At the GGA-PBEsol level, a niobium dopant on a scandium site (Nb_Sc) (next to 6 Ag, 2 Bi and 6 Sc) in Sc-Ag-Bi compound Sc6Ag5Bi (C2/m) (1 out of 12) shows a density of states within about 0.4 eV of the Fermi level of 0.941 states/eV per atom.
According to optB88-vdW, S substituting for N (site 2 of 2) in TaNbN (Cm) (16.7% S) has a density of states within about 0.4 eV of the Fermi level of 0.500 states/eV per atom.